Simulation summary

WMo₂SnS₈ [P3m1], neutral V_S defect (site 1 of 8), 36-atom simulation cell, with respect to the elemental phases
functional: HSE06
remark: doubtful: it includes the strain energy of another functional's geometry
E_f: -1.03 eV

RbInW₂O₈ [P-3m1], Ta_W defect, site fraction 1/6
functional: LDA
total spin magnetic moment of the cell: 1 μB
maximum atom-resolved spin moment: 0.295 μB

PdAl₂ [Fm-3m], Sc_Al defect, site fraction 1/16
functional: AM05
DOS near EF (about ±0.4 eV): 0.415 states/eV per atom

CrIr₃ [Pm-3m], Si_Cr defect, site fraction 1/8
functional: HSE06
DOS near EF (about ±0.4 eV): 0.521 states/eV per atom
spin polarization near the Fermi level: 36.54 %
maximum atom-resolved spin moment: 2.999 μB

Co2Cu5 [C2/m], (100) surface, 8.2 Å film
functional: PBEsol
nearest-neighbor distance averaged over all atoms: 2.404 angstrom
slab thickness d between the centres of the outermost atoms: 7.484 angstrom
minimum atomic pair distance r_min: 2.295 angstrom

RuRh₂Pd [P4/mmm], (110) surface, 5.7 Å thick layer
functional: MACE-MPA-0 (machine-learned potential)
surface energy: 2.24 J/m²

β-Ti3Au [Pm-3n], Rh substituting for Au, 1 in 8
functional: r2SCAN
DOS near EF (about ±0.4 eV): 1.060 states/eV per atom

PtTa₂Se₆, Sn_Ta defect in a sheet, site fraction 1/6
functional: r2SCAN+SOC
remark: doubtful: it includes the strain energy of another functional's geometry
substitutional energy: 3.21 eV

OsTlO3 [R-3], (11-20) surface, 10.9 Å film
functional: HSE06
CBM depth below vacuum: 4.31 eV

Lu₂AlNbO₇ [Cm], neutral V_Lu defect, 33-site supercell
functional: r2SCAN
maximum atom-resolved spin moment: 0.715 μB

HfNbSn [I4/mmm], (100) surface, 8.0 Å thick layer
functional: HSE06
workfunction: 4.38 eV

BaCu4Se3 [Cmcm], Bi substituting for Se (6-fold site), 1 in 12
functional: HSE06
remark: doubtful: it includes the strain energy of another functional's geometry
substitutional energy: 1.96 eV

L12-ordered Au₃Cu, Rh_Cu defect, site fraction 1/8
functional: HSE06
DOS near EF (about ±0.4 eV): 0.270 states/eV per atom

Ir₄YBiO₁₂ [C2/m]
functional: MACE-MPA-0 (machine-learned potential)
bulk modulus B: 123 GPa

Pt₄CuAl₃ [Fmmm]
functional: PET-OMAD-S (machine-learned potential)
volume: 13.9 Å3/atom

lanthanum orthoantimonate [C2/c]
functional: HLE16
remark: doubtful
hole effective mass mh* harmonically averaged over directions: 3.183 m_0